formula  symmetry  case  method  moment within spheres of topmost atoms (Cu) [μB]
(100)-oriented CaCu3O4 surface  Pm-3n, cubic  top layer a half layer of CaCu2, then CuO4  DFT-r2SCAN  0.41